r2SCAN+rVV10 run on polar o-ZrO₂ with 6.25% of the cations replaced by Gd and 1.56% of the O sites left vacant as compensation, biaxially strained (-2%) (001) film, one Zr₃₀Gd₂O₆₃ special quasi-random supercell, monodomain state, direction 1 the long axis and direction 3 the polar axis, with P measured from fluorite (remark: not checked against measurements) finished: piezoelectric coefficient e31 = 1.96 C m⁻², piezoelectric coefficient e32 = -2.14 C m⁻², piezoelectric coefficient e15 = 0.23 C m⁻², piezoelectric coefficient e24 = 1.29 C m⁻²
DFT-LDA run on GaN (wurtzite), Sr content 16.7% and Ge content 16.7% of cation sites, no applied stress, one SQS realization with cell contents Ga₃₂Sr₈Ge₈N₄₈, uniformly poled (one domain) (remark: not checked against measurements; linear only in small strains) finished: piezoelectric coefficient e31 = -0.45 C m⁻², piezoelectric coefficient e15 = -0.33 C m⁻², e31,f piezoelectric coefficient of a substrate-clamped film = -0.58 C m⁻²
DFT (PBEsol) run on polar orthorhombic (Pca21) Hf0.5Zr0.5O2 with Ba on 6.25% of the cation sites and compensating vacancies on 3.12% of the O sites, (111) film at +2% biaxial strain, one quasi-random Hf15Zr15Ba2O62 cell, single domain, axis 1 the long one and 3 along the polarization as counted from fluorite (remark: not checked against measurements; the polar phase is strongly distorted) finished: piezoelectric coefficient e31 = -2.02 C m⁻², piezoelectric coefficient e32 = -2.27 C m⁻², piezoelectric coefficient e15 = -0.37 C m⁻², piezoelectric coefficient e24 = 0.46 C m⁻²
DFT-LDA run on polar orthorhombic (Pca21) Hf0.5Zr0.5O2 with Er on 18.8% of the cation sites and compensating vacancies on 4.69% of the O sites, stress-free, one quasi-random Hf13Zr13Er6O61 cell, single domain, axis 1 the long one and 3 along the polarization as counted from fluorite (remark: not checked against measurements; the polar phase is strongly distorted; a more distorted form of the stress-free polar phase is lower) finished: piezoelectric coefficient e31 = 3.29 C m⁻², piezoelectric coefficient e32 = -0.11 C m⁻², piezoelectric coefficient e15 = 0.20 C m⁻², piezoelectric coefficient e24 = 0.99 C m⁻²
r2SCAN meta-GGA run on polar o-HfO₂ with 9.38% of the cations replaced by Mg and 4.69% of the O sites left vacant as compensation, at zero stress, single quasirandom Hf₂₉Mg₃O₆₁ supercell without domain walls, tensor axes: 1 long axis, 3 along P (P = 0 in fluorite) (remark: not checked against measurements) finished: piezoelectric coefficient e31 = -0.43 C m⁻², piezoelectric coefficient e32 = -0.89 C m⁻², piezoelectric coefficient e15 = 0.09 C m⁻², piezoelectric coefficient e24 = 0.82 C m⁻²
DFT (PBEsol) run on polar orthorhombic (Pca21) HfO2 with Sc on 6.25% of the cation sites and compensating vacancies on 1.56% of the O sites, (111) film at +3% biaxial strain, one quasi-random Hf30Sc2O63 cell, single domain, axis 1 the long one and 3 along the polarization as counted from fluorite (remark: not checked against measurements) finished: piezoelectric coefficient e31 = -4.01 C m⁻², piezoelectric coefficient e32 = -2.43 C m⁻², piezoelectric coefficient e15 = -0.60 C m⁻², piezoelectric coefficient e24 = 0.71 C m⁻²
DFT (PBEsol) run on polar o-ZrO₂ with 6.25% of the cations replaced by Sr and 3.12% of the O sites left vacant as compensation, biaxially strained (-2%) (111) film, one Zr₃₀Sr₂O₆₂ special quasi-random supercell, monodomain state, direction 1 the long axis and direction 3 the polar axis, with P measured from fluorite (remark: not checked against measurements) finished: piezoelectric coefficient e31 = -0.05 C m⁻², piezoelectric coefficient e32 = -2.11 C m⁻², piezoelectric coefficient e15 = 0.14 C m⁻², piezoelectric coefficient e24 = 0.73 C m⁻²
r2SCAN meta-GGA run on polar o-ZrO₂ with 12.5% of the cations replaced by Sb and 3.12% of the O sites left vacant as compensation, at zero stress, single quasirandom Zr₂₈Sb₄O₆₂ supercell without domain walls, tensor axes: 1 long axis, 3 along P (P = 0 in fluorite) (remark: not checked against measurements) finished: piezoelectric coefficient e31 = -1.71 C m⁻², piezoelectric coefficient e32 = -5.34 C m⁻², piezoelectric coefficient e15 = -0.64 C m⁻², piezoelectric coefficient e24 = 0.66 C m⁻²
DFT-LDA run on polar o-ZrO₂ with 6.25% of the cations replaced by Al and 1.56% of the O sites left vacant as compensation, biaxially strained (-3%) (001) film, one Zr₃₀Al₂O₆₃ special quasi-random supercell, monodomain state, direction 1 the long axis and direction 3 the polar axis, with P measured from fluorite (remark: not checked against measurements) finished: piezoelectric coefficient e31 = 0.22 C m⁻², piezoelectric coefficient e32 = -1.77 C m⁻², piezoelectric coefficient e15 = 0.17 C m⁻², piezoelectric coefficient e24 = 1.16 C m⁻²
r2SCAN meta-GGA run on o-ZrO₂ (Pca2₁, polar), (101) layer strained biaxially by +3%, no domain walls, long axis as 1 and polarization direction as 3, fluorite taken as the nonpolar reference (remark: not checked against measurements) finished: piezoelectric coefficient e31 = -6.69 C m⁻², piezoelectric coefficient e32 = -4.66 C m⁻², piezoelectric coefficient e15 = -0.41 C m⁻², piezoelectric coefficient e24 = 0.77 C m⁻²
HSE06 hybrid DFT run on Al₀.₆₇Sc₀.₃₃N (wurtzite), Zn content 8.33% and Hf content 8.33% of cation sites, no applied stress, one SQS realization with cell contents Al₂₄Sc₁₆Hf₄Zn₄N₄₈, uniformly poled (one domain) (remark: not checked against measurements) finished: piezoelectric coefficient e31 = -0.73 C m⁻², piezoelectric coefficient e15 = -0.20 C m⁻², e31,f piezoelectric coefficient of a substrate-clamped film = -3.38 C m⁻²
r2SCAN meta-GGA run on polar o-Hf₀.₅Zr₀.₅O₂ with 12.5% of the cations replaced by Lu and 3.12% of the O sites left vacant as compensation, at zero stress, single quasirandom Hf₁₄Zr₁₄Lu₄O₆₂ supercell without domain walls, tensor axes: 1 long axis, 3 along P (P = 0 in fluorite) (remark: not checked against measurements) finished: piezoelectric coefficient e31 = -0.14 C m⁻², piezoelectric coefficient e32 = -1.05 C m⁻², piezoelectric coefficient e15 = 0.16 C m⁻², piezoelectric coefficient e24 = 0.72 C m⁻²
r2SCAN meta-GGA run on polar o-Hf₀.₅Zr₀.₅O₂ with 12.5% of the cations replaced by Sc and 3.12% of the O sites left vacant as compensation, biaxially strained (-2%) (001) film, one Hf₁₄Zr₁₄Sc₄O₆₂ special quasi-random supercell, monodomain state, direction 1 the long axis and direction 3 the polar axis, with P measured from fluorite (remark: not checked against measurements; the polar phase is strongly distorted) finished: piezoelectric coefficient e31 = 2.04 C m⁻², piezoelectric coefficient e32 = -1.48 C m⁻², piezoelectric coefficient e15 = 0.48 C m⁻², piezoelectric coefficient e24 = 1.11 C m⁻²
HSE06 hybrid DFT run on ZrO₂ in the polar orthorhombic Pca2_1 structure with Gd replacing 6.25% and Si replacing 3.12% of the cations, charge-balanced by vacancies on 1.56% of the O sites, at zero stress, single quasirandom Zr₂₉Gd₂SiO₆₃ supercell without domain walls, tensor axes: 1 long axis, 3 along P (P = 0 in fluorite) (remark: not checked against measurements) finished: piezoelectric coefficient e31 = -0.77 C m⁻², piezoelectric coefficient e32 = -1.01 C m⁻², piezoelectric coefficient e15 = 0.01 C m⁻², piezoelectric coefficient e24 = 0.74 C m⁻²
HSE06 hybrid DFT run on vacancy-compensated 12.5 cation% La-doped HfO₂ in the polar Pca21 structure (3.12% of O sites vacant, dopants grouped on neighbouring cation sites), mechanically free, Hf₂₈La₄O₆₂ cell, monodomain, long axis as 1, polarization as 3, sign of P taken from the fluorite reference (remark: not checked against measurements; the polar phase is strongly distorted) finished: piezoelectric coefficient e31 = -0.65 C m⁻², piezoelectric coefficient e32 = -0.94 C m⁻², piezoelectric coefficient e15 = 0.30 C m⁻², piezoelectric coefficient e24 = 1.11 C m⁻²
DFT (PBEsol) run on polar o-Hf₀.₅Zr₀.₅O₂ with 12.5% of the cations replaced by La and 3.12% of the O sites left vacant as compensation, biaxially strained (0%) (111) film, one Hf₁₄Zr₁₄La₄O₆₂ special quasi-random supercell, monodomain state, direction 1 the long axis and direction 3 the polar axis, with P measured from fluorite (remark: not checked against measurements) finished: piezoelectric coefficient e31 = -0.87 C m⁻², piezoelectric coefficient e32 = -1.43 C m⁻², piezoelectric coefficient e15 = 0.08 C m⁻², piezoelectric coefficient e24 = 0.60 C m⁻²
r2SCAN+rVV10 run on polar orthorhombic (Pca21) ZrO2 with Ge on 6.25% of the cation sites and uncompensated vacancies on 3.12% of the O sites, stress-free, one quasi-random Zr30Ge2O62 cell, single domain, axis 1 the long one and 3 along the polarization as counted from fluorite (remark: not checked against measurements) finished: piezoelectric coefficient e31 = -2.02 C m⁻², piezoelectric coefficient e32 = -2.18 C m⁻², piezoelectric coefficient e15 = -0.49 C m⁻², piezoelectric coefficient e24 = 0.65 C m⁻²
r2SCAN+rVV10 run on ZrO₂ in the polar orthorhombic Pca2_1 structure with Y replacing 6.25% and Ge replacing 3.12% of the cations, charge-balanced by vacancies on 1.56% of the O sites, at zero stress, single quasirandom Zr₂₉Y₂GeO₆₃ supercell without domain walls, tensor axes: 1 long axis, 3 along P (P = 0 in fluorite) (remark: not checked against measurements) finished: piezoelectric coefficient e31 = -0.93 C m⁻², piezoelectric coefficient e32 = -1.58 C m⁻², piezoelectric coefficient e15 = 0.01 C m⁻², piezoelectric coefficient e24 = 0.79 C m⁻²
HSE06 hybrid DFT run on polar o-ZrO₂ with 18.8% of the cations replaced by Sc and 4.69% of the O sites left vacant as compensation, at zero stress, single quasirandom Zr₂₆Sc₆O₆₁ supercell without domain walls, tensor axes: 1 long axis, 3 along P (P = 0 in fluorite) (remark: not checked against measurements; the polar phase is strongly distorted; a more distorted form of the stress-free polar phase is lower) finished: piezoelectric coefficient e31 = 0.67 C m⁻², piezoelectric coefficient e32 = -0.96 C m⁻², piezoelectric coefficient e15 = 0.16 C m⁻², piezoelectric coefficient e24 = 1.06 C m⁻²
DFT (PBEsol) run on polar o-ZrO₂ with 9.38% of the cations replaced by Mg and 4.69% of the O sites left vacant as compensation, at zero stress, single quasirandom Zr₂₉Mg₃O₆₁ supercell without domain walls, tensor axes: 1 long axis, 3 along P (P = 0 in fluorite) (remark: not checked against measurements; a more distorted form of the stress-free polar phase is lower) finished: piezoelectric coefficient e31 = 0.16 C m⁻², piezoelectric coefficient e32 = -0.94 C m⁻², piezoelectric coefficient e15 = 0.17 C m⁻², piezoelectric coefficient e24 = 0.93 C m⁻²
DFT (PBEsol) run on polar orthorhombic (Pca21) HfO2 with Ti on 12.5% of the cation sites, stress-free, one quasi-random Hf28Ti4O64 cell, single domain, axis 1 the long one and 3 along the polarization as counted from fluorite (remark: not checked against measurements) finished: piezoelectric coefficient e31 = -2.84 C m⁻², piezoelectric coefficient e32 = -1.99 C m⁻², piezoelectric coefficient e15 = -0.51 C m⁻², piezoelectric coefficient e24 = 0.75 C m⁻²
r2SCAN meta-GGA run on polar orthorhombic (Pca21) ZrO₂ with Sr on 6.25% of the cation sites and Mo on 6.25% of the cation sites, at zero stress, single quasirandom Zr₂₈Sr₂Mo₂O₆₄ supercell without domain walls, tensor axes: 1 long axis, 3 along P (P = 0 in fluorite) (remark: not checked against measurements; the polar phase is strongly distorted) finished: piezoelectric coefficient e31 = -7.33 C m⁻², piezoelectric coefficient e32 = -7.53 C m⁻², piezoelectric coefficient e15 = -0.48 C m⁻², piezoelectric coefficient e24 = 1.15 C m⁻²
DFT-LDA run on polar o-ZrO₂ with 12.5% of the cations replaced by Tm and 3.12% of the O sites left vacant as compensation, at zero stress, single quasirandom Zr₂₈Tm₄O₆₂ supercell without domain walls, tensor axes: 1 long axis, 3 along P (P = 0 in fluorite) (remark: not checked against measurements; the polar phase is strongly distorted) finished: piezoelectric coefficient e31 = 0.79 C m⁻², piezoelectric coefficient e32 = -0.85 C m⁻², piezoelectric coefficient e15 = 0.11 C m⁻², piezoelectric coefficient e24 = 0.91 C m⁻²
DFT-LDA run on polar orthorhombic Hf₀.₅Zr₀.₅O₂ (space group 29) with a cation-site Te fraction of 12.5%, at zero stress, single quasirandom Hf₁₄Zr₁₄Te₄O₆₄ supercell without domain walls, tensor axes: 1 long axis, 3 along P (P = 0 in fluorite) (remark: not checked against measurements) finished: piezoelectric coefficient e31 = -1.33 C m⁻², piezoelectric coefficient e32 = -1.19 C m⁻², piezoelectric coefficient e15 = -0.31 C m⁻², piezoelectric coefficient e24 = 0.62 C m⁻²
r2SCAN meta-GGA run on polar orthorhombic HfO₂ (space group 29) with a cation-site Ti fraction of 18.8%, at zero stress, single quasirandom Hf₂₆Ti₆O₆₄ supercell without domain walls, tensor axes: 1 long axis, 3 along P (P = 0 in fluorite) (remark: not checked against measurements) finished: piezoelectric coefficient e31 = -5.87 C m⁻², piezoelectric coefficient e32 = -3.33 C m⁻², piezoelectric coefficient e15 = -1.11 C m⁻², piezoelectric coefficient e24 = 0.45 C m⁻²
DFT-LDA run on polar orthorhombic Hf₀.₅Zr₀.₅O₂ (space group 29) with a cation-site Ge fraction of 6.25%, biaxially strained (+2%) (111) film, one Hf₁₅Zr₁₅Ge₂O₆₄ special quasi-random supercell, monodomain state, direction 1 the long axis and direction 3 the polar axis, with P measured from fluorite (remark: not checked against measurements) finished: piezoelectric coefficient e31 = -2.54 C m⁻², piezoelectric coefficient e32 = -2.06 C m⁻², piezoelectric coefficient e15 = -0.44 C m⁻², piezoelectric coefficient e24 = 0.87 C m⁻²
r2SCAN meta-GGA run on polar o-Hf₀.₅Zr₀.₅O₂ with 18.8% of the cations replaced by Sc and 4.69% of the O sites left vacant as compensation, at zero stress, single quasirandom Hf₁₃Zr₁₃Sc₆O₆₁ supercell without domain walls, tensor axes: 1 long axis, 3 along P (P = 0 in fluorite) (remark: not checked against measurements; the polar phase is strongly distorted; a more distorted form of the stress-free polar phase is lower) finished: piezoelectric coefficient e31 = 1.20 C m⁻², piezoelectric coefficient e32 = -0.65 C m⁻², piezoelectric coefficient e15 = 0.44 C m⁻², piezoelectric coefficient e24 = 1.10 C m⁻²
DFT-LDA run on polar orthorhombic (Pca21) ZrO2 with Ca on 3.12% of the cation sites and compensating vacancies on 1.56% of the O sites, (001) film at -3% biaxial strain, one quasi-random Zr31CaO63 cell, single domain, axis 1 the long one and 3 along the polarization as counted from fluorite (remark: not checked against measurements) finished: piezoelectric coefficient e31 = 0.31 C m⁻², piezoelectric coefficient e32 = -2.35 C m⁻², piezoelectric coefficient e15 = 0.16 C m⁻², piezoelectric coefficient e24 = 0.98 C m⁻²
DFT (PBEsol) run on polar o-HfO₂ with 12.5% of the cations replaced by Gd and 3.12% of the O sites left vacant as compensation, biaxially strained (+2%) (111) film, one Hf₂₈Gd₄O₆₂ special quasi-random supercell, monodomain state, direction 1 the long axis and direction 3 the polar axis, with P measured from fluorite (remark: not checked against measurements) finished: piezoelectric coefficient e31 = -1.15 C m⁻², piezoelectric coefficient e32 = -1.56 C m⁻², piezoelectric coefficient e15 = -0.12 C m⁻², piezoelectric coefficient e24 = 1.15 C m⁻²
r2SCAN+rVV10 run on polar orthorhombic (Pca2_1) ZrO₂, Mo on 12.5% of cation sites, compensating cation vacancies on 6.25% of cation sites, at zero stress, single quasirandom Zr₂₆Mo₄O₆₄ supercell without domain walls, tensor axes: 1 long axis, 3 along P (P = 0 in fluorite) (remark: not checked against measurements) finished: piezoelectric coefficient e31 = -2.37 C m⁻², piezoelectric coefficient e32 = -2.47 C m⁻², piezoelectric coefficient e15 = -0.35 C m⁻², piezoelectric coefficient e24 = 0.70 C m⁻²
r2SCAN meta-GGA run on Hf₀.₅Zr₀.₅O₂ in the polar orthorhombic Pca2_1 structure with Y replacing 6.25% and Sc replacing 6.25% of the cations, charge-balanced by vacancies on 3.12% of the O sites, at zero stress, single quasirandom Hf₁₄Zr₁₄Y₂Sc₂O₆₂ supercell without domain walls, tensor axes: 1 long axis, 3 along P (P = 0 in fluorite) (remark: not checked against measurements; the polar phase is strongly distorted) finished: piezoelectric coefficient e31 = 4.32 C m⁻², piezoelectric coefficient e32 = -0.98 C m⁻², piezoelectric coefficient e15 = 0.27 C m⁻², piezoelectric coefficient e24 = 1.09 C m⁻²
HSE06 hybrid DFT run on polar orthorhombic (Pca21) ZrO₂ with Ba on 6.25% of the cation sites and W on 6.25% of the cation sites, at zero stress, single quasirandom Zr₂₈Ba₂W₂O₆₄ supercell without domain walls, tensor axes: 1 long axis, 3 along P (P = 0 in fluorite) (remark: not checked against measurements; the polar phase is strongly distorted) finished: piezoelectric coefficient e31 = -4.60 C m⁻², piezoelectric coefficient e32 = -1.77 C m⁻², piezoelectric coefficient e15 = -0.48 C m⁻², piezoelectric coefficient e24 = 1.33 C m⁻²